Computed values

Compound & Space group & Method & Remark & Formation energy referenced to the Amm2 phases of Hf$_3$Nb$_5$N$_8$ and Hf$_3$Nb$_5$C$_8$ [meV/atom] \\
\hline
Hf3Nb5C2N6 & Amm2 & GGA-PBE & doubtful: the cell and its end members may not have kept one structure & -21.44 \\